First-principles data

Q: What does PBEsol on HSE06 geometries give for interstitial iridium (Ir_i) in beta-trisilicon tetranitride (P63/m) (S = 1/2 center with charge -2 and symmetry close to C_3h) (remark: this charge is never the stable one)?
A: The total net spin on iridium atoms is 0.35 electrons, the total net spin on nitrogen atoms is 0.50 electrons and the total net spin on silicon atoms is 0.14 electrons.